Calculated properties

We ran r2SCAN meta-GGA on the (110) surface of Co3Ni (space group Pm-3m) and found that its specific surface energy is 2.68 J/m2.

We ran r2SCAN meta-GGA on Sr₂CoMnSi₂O₁₀ (space group No. 4) and found that its shear modulus of elasticity is 65 GPa and its tensile modulus is 159 GPa.

When Ni₅Cd₂GeB₂ (space group No. 127) is calculated with r2SCAN meta-GGA, the ΔE_f is -0.12 eV/atom.

When K4Na14Ba9O18 (space group P-3m1) is calculated with HSE06 hybrid DFT, the calculated direct gap E_g^dir is 4.08 eV.

When InTiS₂ (space group No. 166) (non-spin-polarized) is calculated with r2SCAN meta-GGA, the calculated band gap is 0.00 eV.

When Y2Al2C3 (space group R-3m) is calculated with r2SCAN meta-GGA, the net spin moment is 0.00 μB per atom.

When Zr2Ni2Sn (space group P42/mnm) is calculated with r2SCAN meta-GGA, the bulk modulus K is 145 GPa.

We ran r2SCAN meta-GGA on MoB₂O₆ (space group No. 10) and found that its ΔE_f is -2.26 eV/atom.